Calculated properties

Calculations on Sn$_3$Te$_2$Se in Pnma with r²SCAN yield a density of 5.97 g/cm³, an energy above competing phases of 17 meV/atom and a cohesive energy of 3.12 eV/atom.
Calculations on BeTiBO$_4$ in Aea2 with r2SCAN+U yield a density of 3.47 g/cm³.